First-principles data

Crystal, Space group, System, Method, Result
Ti2ZrCo3, "P4/mmm, no. 123", -, PBEsol+DMFT, largest lasting moment of a d shell in the paramagnet 0.249 μB; largest instantaneous moment of a d shell 1.614 μB; mass enhancement of the quasiparticles 1.376
Co4Rh, "I4/m, no. 87", external pressure of 16 GPa, LDA, density of states within about 0.2 eV of the Fermi level 1.749 states/eV per atom; spin polarisation near the Fermi level 13.65 %; largest spin moment on one atom 0.667 μB